Calculated properties

When trigonal ordered In0.75Al0.25Sb(11-20) surface (space group No. 156) (6.8 Å thick film) is calculated with r2SCAN, the VBM depth below vacuum is 5.16 eV.
When ullmannite-type IrBiSe(001) surface (9.4 Å thick film) is calculated with HSE12s+SOC, the computed minimum vertical band gap is 0.551 eV.
We ran HSEsol on tetragonal BeTl2GeTe4 (space group No. 121) and found that its computed band-gap energy is 0.84 eV.
We ran PBEsol on hexagonal Hf2TiAl3(10-10) surface (space group No. 194) (9.2 Å thick film) and found that its surface energy γ is 1.80 J m-2.
We ran HSE06 on a substitutional P impurity at the Te site (P(Te)) in orthorhombic Sc5Si2Te (space group No. 69) (1 in every 4 substituted) and found that its density of states N(E) averaged over approximately E_F ± 0.4 eV is 0.855 states/eV per atom.
We ran SevenNet-l3i5 (machine-learned potential) on HfZrGe2O8 (space group P-1) and found that its transverse sound velocity v_t of the polycrystalline aggregate is 3.870 km s⁻¹ and its elastic Debye temperature θ_D is 572.5 K.
We ran HSEsol on a neutral Te vacancy (V(Te)) (site 2 of 4) in a sheet of WMo3Se4Te4 (72-atom supercell) (remark: doubtful) and found that its VBM depth below vacuum is 5.93 eV.
When a substitutional Ag impurity at the Cu site (Ag(Cu)) in monoclinic NaCuMnSe2 (space group No. 8) (1 in every 6 substituted) is calculated with r2SCAN, the unit-cell parameter a is 7.140 Å, the b lattice parameter is 4.129 Å, the c lattice constant is 7.159 Å, the average bond length at the dopant site (7 nearest neighbors) is 2.836 Å and the relative change in volume per atom is 1.635 %.
When a substitutional Pb impurity at the In site (Pb(In)) (site 1 of 2) in orthorhombic Ca2In3 (space group No. 43) (1 in every 18 substituted) is calculated with vdW-DF-cx, the density of states N(E) averaged over approximately E_F ± 0.4 eV is 0.456 states/eV per atom.
When neutral antisite Hf on the Ru sublattice (Hf(Ru)) in tetragonal HfRuPtSi2 (space group No. 119) (45-atom supercell) is calculated with HSE06, the density of states N(E) averaged over approximately E_F ± 0.4 eV is 0.288 states/eV per atom.
We ran r2SCAN on tetragonal Ir3Rh(100) surface (space group No. 139) (5.7 Å thick film) and found that its average nearest-neighbour interatomic distance is 2.641 Å, its vertical distance between the film's topmost and bottommost nuclei is 3.691 Å and its shortest interatomic distance d_min is 2.621 Å.
We ran PBEsol on trigonal RbMnVBr6(11-20) surface (space group No. 149) (10.0 Å thick film) and found that its density of states N(E) averaged over approximately E_F ± 0.2 eV is 0.570 states/eV per atom, its spin polarization around the Fermi energy is 100 % and its largest local spin magnetic moment μ_spin is 4.470 μB.